First-principles data

Compound; Symmetry; System; Functional; Result
zirconium palladium oxide (ZrPd2O6); P-31m; +1% uniaxial strain along [1-100], other dimensions held; r²SCAN; "mean nearest-neighbor separation 2.007 Å; shortest Pd–neighbor distance in the first coordination shell 1.993 Å; maximum first-shell bond length around palladium 1.996 Å"
strontium yttrium fluoride (SrY2F8); C2/m; -1.5% uniaxial strain along [001], other dimensions held; r²SCAN; "mean nearest-neighbor separation 2.268 Å; shortest Sr–neighbor distance in the first coordination shell 2.523 Å; maximum first-shell bond length around strontium 2.826 Å"
Sc4SiSe3; I4/mmm; +2% uniaxial strain along [100], other dimensions held; r²SCAN; "mean nearest-neighbor separation 2.684 Å; shortest Si–neighbor distance in the first coordination shell 2.615 Å; maximum first-shell bond length around silicon 2.779 Å"
beryllium zinc cadmium selenide (BeZn2CdSe4); P-42m; on the lattice of BeZn2CdS4; r²SCAN; "mean nearest-neighbor separation 2.245 Å; mean distance d_avg of the 4 nearest atoms from the Se site 2.336 Å"
Ta-Sn compound TaSn; I4/mmm; on the lattice of VSn; GGA-PBEsol; "mean nearest-neighbor separation 2.656 Å; mean distance d_avg of the 13 nearest atoms from the Ta site 2.894 Å"
Y3AlN; Pm-3m; +1.6% biaxial strain in the (111) plane, other dimensions held; r²SCAN; "mean nearest-neighbor separation 2.606 Å; shortest N–neighbor distance in the first coordination shell 2.410 Å; maximum first-shell bond length around nitrogen 2.410 Å"
cesium silver rhodium chloride (Cs2AgRhCl6); Fm-3m; on the lattice of Cs2KRhCl6; r²SCAN; "mean nearest-neighbor separation 2.736 Å; mean distance d_avg of the 6 nearest atoms from the Ag site 2.909 Å"
Mg-Ni-Ag compound MgNi3Ag2; P-3m1; on the lattice of MgPd3Ag2; r²SCAN; "mean nearest-neighbor separation 2.728 Å; average Ni-site bond length (first coordination sphere) 2.890 Å"
Mg-Ni-Au compound Mg2NiAu; Fm-3m; on the lattice of Mg2NiCu; r²SCAN; "mean nearest-neighbor separation 2.653 Å; mean distance d_avg of the 8 nearest atoms from the Au site 2.653 Å"
Na2PbOTe; P4/mmm; on the lattice of Na2CdOTe; r²SCAN; mean nearest-neighbor separation 2.472 Å
Ca3MgPSbI2; Pm; on the lattice of Ca3MgPAsI2; r²SCAN; "mean nearest-neighbor separation 2.862 Å; mean distance d_avg of the 6 nearest atoms from the Sb site 2.953 Å"
Y-Zr-Zn compound YZrZn4; F-43m; on the lattice of YZrAl4; r²SCAN; "mean nearest-neighbor separation 2.853 Å; mean distance d_avg of the 6 nearest atoms from the Zn site 2.713 Å"